HISS run on C_Si–H complex near the interface between SiO₂ and the polar faces of 4H-SiC, 1.4 Å deep in 4H-SiC, interface 2, C-face (000-1) 4H-SiC/SiO₂ (remark: one site in one model; one charge is only metastable; includes a wider rearrangement of the stack; its depth differs with its charge; the same calculation in HSE06 missed its lab check) finished: Et − Ev (+2/+1), 4H-SiC = -0.24 eV